DFT results

Q: What does r²SCAN+D3 give for Ca(OH)Br [P63mc]?
A: The ρ_calc is 3.34 g/cm3 and the formation energy with respect to competing phases is -67 meV per atom.

Q: What does r²SCAN give for WLaN3 [C2/m, monoclinic] (no spin)?
A: The ρ_calc is 6.21 g/cm3 and the E_coh is 6.37 eV/atom.

Q: What does r²SCAN give for PaBaKO4 [P4/mmm, tetragonal]?
A: The ρ_calc is 5.98 g/cm3, the formation energy with respect to competing phases is 29 meV per atom and the E_coh is 6.16 eV/atom.

Task: estimate the r²SCAN+rVV10 result for SO3 [P3_1, trigonal].
Answer: ρ_calc 2.59 g/cm3, formation energy with respect to competing phases 24 meV per atom and E_coh 4.05 eV/atom
When SO3 (phase not stated) is measured, the density is 2.29 g/cm³ (298 K) and the cohesive energy is 1480.8 kJ/mol (298 K).

Q: What does PBE give for Sn2AgSe3 [C2/m, monoclinic]?
A: The ρ_calc is 6.45 g/cm3, the formation energy with respect to competing phases is 18 meV per atom, the E_coh is 3.11 eV/atom and the density of states at the Fermi level is 0.46 per eV per atom.

Task: estimate the r²SCAN+rVV10 result for Ni5Sr2O10Br2 [P-1, triclinic].
Answer: ρ_calc 4.30 g/cm3, formation energy with respect to competing phases 36 meV per atom and E_coh 4.63 eV/atom

Task: estimate the r²SCAN result for NbTlS3 [P6_3mc, hexagonal].
Answer: ρ_calc 5.14 g/cm3, formation energy with respect to competing phases 83 meV per atom and E_coh 4.31 eV/atom

Task: estimate the r²SCAN+rVV10 result for TlTeBrCl6 [P3m1, trigonal].
Answer: ρ_calc 3.14 g/cm3, formation energy with respect to competing phases 55 meV per atom and E_coh 2.33 eV/atom

Q: What does r²SCAN+rVV10 give for HfPbF6 [P-6, hexagonal]?
A: The ρ_calc is 7.26 g/cm3, the formation energy with respect to competing phases is 89 meV per atom and the E_coh is 5.38 eV/atom.

Q: What does r²SCAN give for half-Heusler BiCuMg [F-43m, cubic]?
A: The ρ_calc is 7.66 g/cm3, the formation energy with respect to competing phases is 29 meV per atom, the E_coh is 2.78 eV/atom and the density of states at the Fermi level is 0.15 per eV per atom.

Task: estimate the PBE result for V2TiB6 [R-3m, rhombohedral].
Answer: ρ_calc 4.91 g/cm3, formation energy with respect to competing phases 6 meV per atom, E_coh 6.79 eV/atom and density of states at the Fermi level 0.35 per eV per atom

Q: What does r²SCAN give for NaClO2 [C2/c, monoclinic]?
A: The ρ_calc is 2.55 g/cm3, the formation energy with respect to competing phases is 339 meV per atom and the E_coh is 2.74 eV/atom.
In experiments on NaClO2 (C2/c), the density is 2.468 g/cm³.

Task: estimate the PBE result for NiCo3 [P6_3/mmc, hexagonal].
Answer: ρ_calc 8.99 g/cm3, formation energy with respect to competing phases -24 meV per atom, E_coh 4.98 eV/atom and density of states at the Fermi level 0.61 per eV per atom

Q: What does r²SCAN+U give for CoNa2F4 [Fd-3m, cubic]?
A: The ρ_calc is 3.27 g/cm3 and the formation energy with respect to competing phases is 62 meV per atom.

Q: What does r²SCAN give for Hg2TlLi3Te4 [R3m, rhombohedral]?
A: The ρ_calc is 6.31 g/cm3, the formation energy with respect to competing phases is 10 meV per atom and the E_coh is 2.35 eV/atom.

Q: What does r²SCAN+rVV10 give for Ba2ZnBi2 [Ibam]?
A: The ρ_calc is 6.76 g/cm3, the formation energy with respect to competing phases is -35 meV per atom and the E_coh is 3.18 eV/atom.

Task: estimate the r²SCAN result for AuNi3Sb8 [R-3, rhombohedral].
Answer: ρ_calc 8.63 g/cm3, formation energy with respect to competing phases 19 meV per atom, E_coh 3.29 eV/atom and density of states at the Fermi level 0.32 per eV per atom

Task: estimate the r²SCAN result for K3RbS2 [P4mm, tetragonal].
Answer: ρ_calc 2.25 g/cm3 and formation energy with respect to competing phases 52 meV per atom

Task: estimate the r²SCAN result for TaAc2LiO6 [P2_1/m, monoclinic].
Answer: ρ_calc 8.70 g/cm3, formation energy with respect to competing phases 75 meV per atom and E_coh 6.68 eV/atom

Task: estimate the r²SCAN result for Ga2Mn2CeC [P4/mmm, tetragonal].
Answer: ρ_calc 7.09 g/cm3, formation energy with respect to competing phases 9 meV per atom, E_coh 4.35 eV/atom and density of states at the Fermi level 0.59 per eV per atom

Task: estimate the r²SCAN+U result for V3Ba2Cs2F12 [P-3, trigonal].
Answer: ρ_calc 5.02 g/cm3

Q: What does r²SCAN give for Mn2CaNaO4 [C2/m, monoclinic]?
A: The ρ_calc is 4.31 g/cm3, the formation energy with respect to competing phases is 69 meV per atom, the E_coh is 4.87 eV/atom and the density of states at the Fermi level is 0.03 per eV per atom.

Q: What does r²SCAN give for YRb3F6 [Fm-3m, cubic]?
A: The ρ_calc is 3.49 g/cm3, the formation energy with respect to competing phases is 57 meV per atom and the E_coh is 4.67 eV/atom.

Q: What does PBE+U give for Cr3BaO6 [C2/m, monoclinic]?
A: The ρ_calc is 4.55 g/cm3 and the density of states at the Fermi level is 0.25 per eV per atom.

Task: estimate the PBE result for Ni4MgEr [F-43m, cubic].
Answer: ρ_calc 8.34 g/cm3, formation energy with respect to competing phases -54 meV per atom and density of states at the Fermi level 0.80 per eV per atom

Q: What does r²SCAN give for RuKF4 [P2_1/c, monoclinic]?
A: The ρ_calc is 4.15 g/cm3, the formation energy with respect to competing phases is 62 meV per atom and the E_coh is 4.08 eV/atom.

Q: What does r²SCAN give for SnCs2I2Cl2 [Fmm2, orthorhombic]?
A: The ρ_calc is 3.86 g/cm3, the formation energy with respect to competing phases is -9 meV per atom and the E_coh is 2.96 eV/atom.

Q: What does r²SCAN+rVV10 give for CrScLiSe3 [P6_322, hexagonal]?
A: The ρ_calc is 4.78 g/cm3, the formation energy with respect to competing phases is 52 meV per atom, the E_coh is 4.36 eV/atom and the density of states at the Fermi level is 0.15 per eV per atom.

Q: What does r²SCAN+U give for VCuCsF6 [C2/c, monoclinic]?
A: The ρ_calc is 4.27 g/cm3 and the formation energy with respect to competing phases is -15 meV per atom.

Q: What does PBE give for cubic Laves phase Ru2Pu?
A: The ρ_calc is 13.98 g/cm3, the formation energy with respect to competing phases is 7 meV per atom, the E_coh is 5.73 eV/atom and the density of states at the Fermi level is 3.09 per eV per atom.
As measured, it has a density of 14.06 g/cm³ (Cu2Mg type, from X-ray cell).

Task: estimate the r²SCAN result for CdCa2TeO6 [P2_1/c, monoclinic].
Answer: ρ_calc 5.40 g/cm3, formation energy with respect to competing phases -1 meV per atom and E_coh 4.64 eV/atom

Q: What does r²SCAN give for Ir2Ta [Cmcm, orthorhombic]?
A: The ρ_calc is 20.41 g/cm3, the E_coh is 7.94 eV/atom and the density of states at the Fermi level is 0.54 per eV per atom.